Computed values

RbMoO3(IO3) [Pna21], Ta on Mo's site by r2SCAN with HSE06 band edges -> emission FWHM at 300 K for electron capture in charge state 0 0.67 eV
La2ScRhO6 (010) [P21/c], terminated by 2 O, with La beneath, from the bulk band edges by r2SCAN meta-GGA -> VBM depth below vacuum 4.8 eV
ceria (CeO2) [Fm-3m], Y on Ce's site by r2SCAN with HSE06 band edges (remark: further charges may be stable) -> number of unpaired electrons in the +2 charge state 1, number of unpaired electrons in the +1 charge state 0.00, number of unpaired electrons in the -1 charge state 0.00
CsCl-type ruthenium monosilicide (100), terminated by half a layer of Si, with Ru beneath by r2SCAN meta-GGA -> E_surf 1.9 J m-2
Ca3InP3 [Pnma], In on P's site, site 4c at 0.05 0.25 0.37, in the growth that favours it most by r2SCAN with HSE06 band edges -> E_f(q = -2, E_F = E_VBM) 4.20 eV
half-Heusler YPdSb, v_Pd, in the growth that favours it most by r2SCAN with HSE06 band edges -> formation energy (E_F = E_g/2) 0.37 eV
bowieite (rhodium(III) sulfide), (100) facet, S-terminated, with Rh beneath, from the bulk band edges by r2SCAN meta-GGA -> VBM depth below vacuum 5.3 eV
tristrontium tungstate [R-3], N_O, site 18f at 0.03 0.17 0.9 by r2SCAN with HSE06 band edges (remark: further charges may be stable) -> ZPL (e⁻ capture at q = 0) 2.91 eV, Franck–Condon relaxation energy on electron trapping by the 0 charge state 1.32 eV, avg. phonon energy (e⁻ capture at q = 0) 54 meV, lower limit of the Huang-Rhys parameter for electron capture at q = 0 24.3, classical CC-diagram barrier to nonradiative electron trapping by a defect of charge 0 0.48 eV, vertical emission energy for radiative electron capture by the 0 state 1.59 eV
niocalite Ca7NbSi4O17F, v_Ca, site 2a at 0 0.12 0, in the growth that favours it most by r2SCAN with HSE06 band edges -> E_f(q = +1, E_F = E_VBM) 2.82 eV, E_f(q = -1, E_F = E_VBM) 4.54 eV, E_f(q = -2, E_F = E_VBM) 6.71 eV
LaPdSbO6 [P312], Mg_La by r2SCAN with HSE06 band edges (remark: further charges may be stable) -> number of unpaired electrons in the 0 charge state 1, number of unpaired electrons in the -1 charge state 0.00
rhombohedral samarium oxyfluoride, O_F by r2SCAN with HSE06 band edges -> number of unpaired electrons in the 0 charge state 1, number of unpaired electrons in the -1 charge state 0.00
Ag2GeTe3 (11-1) [Cc], terminated by half a layer of Ag, with Ag and Te beneath, from the bulk band edges by r2SCAN+rVV10 -> electron affinity 5.2 eV
TiV2O4 (100) [Fd-3m], terminated by half a layer of V2O4, with Ti beneath, from the bulk band edges by r2SCAN+U -> electron affinity 3.2 eV
Ba2InSn (100) [P21/m], Sn-terminated, with Ba beneath, from the bulk band edges by HSE06 hybrid DFT -> electron affinity 2.8 eV
BaCrP2O7 (010) [P-1], terminated by 2 O, with Cr beneath, from the bulk band edges by HSE06 hybrid DFT -> VBM depth below vacuum 5.7 eV
AcSbOSe2 [P4/nmm] by r2SCAN+rVV10 -> vertical distance between the top and bottom atoms of a layer 11.41 Å, relaxation strain of the exfoliated layer -0.2 %, interlayer spacing in the crystal 14.54 Å, shortest interatomic distance between layers 3.44 Å